Calculated properties

r²SCAN+rVV10 predicts that Hf2As2S7 [Pm] has a magnetization M of 0.00 μB per atom.

DFT-r2SCAN predicts that MnHfN2 (manganese hafnium nitride) [P2/c, #13] has a magnetization M of 0.00 μB per atom.

DFT-r2SCAN gives InMoN2 (indium molybdenum nitride) [P-6m2, #187] a magnetization M of 0.00 μB per atom.

DFT-PBEsol gives the Nd-Rh-In compound NdRhIn5 [P4/mmm, #123] (remark: 4f moments left out) a magnetization M of 0.00 μB per atom.

DFT-r2SCAN predicts that C11H9O10 [R-3, #148] has a magnetization M of 0.00 μB per atom.

DFT-r2SCAN predicts that La2Hf5Be12 [R-3m] has a magnetization M of 0.00 μB per atom.

DFT-r2SCAN gives V [Im-3m] a magnetization M of 0.00 μB per atom.

DFT-r2SCAN gives Ba2Pd2Pb [C2/c] a magnetization M of 0.00 μB per atom.

DFT-r2SCAN gives LaRhGe (lanthanum rhodium germanide) [P21/c, #14] a magnetization M of 0.00 μB per atom.

DFT-r2SCAN predicts that CsLaO2 (cesium lanthanum oxide) [P-3m1, #164] has a magnetization M of 0.00 μB per atom.

DFT-r2SCAN predicts that yttrium trifluoride [P63/mmc, #194] has a magnetization M of 0.00 μB per atom.

DFT-r2SCAN gives rock-salt rubidium hydride [Fm-3m, #225] a magnetization M of 0.00 μB per atom.

DFT-r2SCAN predicts that cadmium aluminum sulfide [P21, #4] has a magnetization M of 0.00 μB per atom.

DFT-r2SCAN predicts that Rb2Pd3Sb [R-3m] has a magnetization M of 0.00 μB per atom.

DFT-r2SCAN gives Pt2SnSb (platinum tin antimonide) [Pnma, #62] a magnetization M of 0.00 μB per atom.

DFT-r2SCAN predicts that Au2PbP2 (gold lead phosphide) [Cmcm, #63] has a magnetization M of 0.00 μB per atom.

DFT-r2SCAN gives La2PtGe (lanthanum platinum germanide) [P4/mmm, #123] a magnetization M of 0.00 μB per atom.

DFT-r2SCAN predicts that Zr4Cu3Ge8 (zirconium copper germanide) [P-42m, #111] has a magnetization M of 0.00 μB per atom.

DFT-r2SCAN predicts that the Cs-Au-Sn compound CsAu4Sn2 [Fmm2, #42] has a magnetization M of 0.00 μB per atom.

DFT-r2SCAN gives LiSrAl4O6N [P31c, #159] a magnetization M of 0.00 μB per atom.

r²SCAN+rVV10 predicts that CsTlF2 [P4/nmm] has a magnetization M of 0.00 μB per atom.

DFT-r2SCAN gives K3TiF7 (potassium titanium fluoride) [R-3m, #166] a magnetization M of 0.00 μB per atom.

DFT-r2SCAN gives Pb3HgF8 [Pm-3m] a magnetization M of 0.00 μB per atom.

DFT-r2SCAN gives Th2O2Te [I4/mmm, #139] a magnetization M of 0.06 μB per atom.

DFT-r2SCAN gives OsPS [P21/c, #14] a magnetization M of 0.00 μB per atom.

r²SCAN+rVV10 gives SrLaSe3 (strontium lanthanum selenide) [P21/c, #14] a magnetization M of 0.00 μB per atom.

DFT-r2SCAN predicts that strontium gallate [P21/m, #11] has a magnetization M of 0.00 μB per atom.

DFT-r2SCAN gives CaIrSi3 (calcium iridium silicide) [I4mm, #107] a magnetization M of 0.00 μB per atom.

DFT-PBE gives the Ba-Th-Ir compound BaTh2Ir3 [Cmcm, #63] a magnetization M of 0.00 μB per atom.

DFT-r2SCAN predicts that MgAl2GeAs4 [I-4, #82] has a magnetization M of 0.00 μB per atom.

DFT-r2SCAN predicts that LuMgHfN3 (lutetium magnesium hafnium nitride) [Imm2, #44] has a magnetization M of 0.00 μB per atom.

DFT-PBEsol predicts that NbRuAs (niobium ruthenium arsenide) [Pnma, #62] has a magnetization M of 0.00 μB per atom.